First-principles data

compound  space group  theory  calculated lowest direct bandgap [eV]  calculated band gap with SOC [eV]
monoclinic Mg₂CdTe₃ (magnesium cadmium telluride)  Cc  HSE06  2.70  2.41